When Sr3Ta2O8 [C2/c, monoclinic] (300 K) is calculated with DFT (r2SCAN), the ω at 50% κph accumulation is 42 cm⁻¹ and the ω at 90% κph accumulation is 115 cm⁻¹.
When ScGa2MoO6 [C2/c, monoclinic] (600 K) is calculated with r2SCAN+U, the ω at 50% κph accumulation is 68 cm⁻¹ and the ω at 90% κph accumulation is 174 cm⁻¹.
When TiSn2O6 [P42/mnm] (at 600 K) is calculated with DFT (r2SCAN), the ω at 50% κph accumulation is 82 cm⁻¹ and the ω at 90% κph accumulation is 240 cm⁻¹.
We ran DFT (r2SCAN) on BaY6Si3B6O24F2 [P3m1, trigonal] (600 K) and found that its ω at 50% κph accumulation is 57 cm⁻¹ and its ω at 90% κph accumulation is 197 cm⁻¹.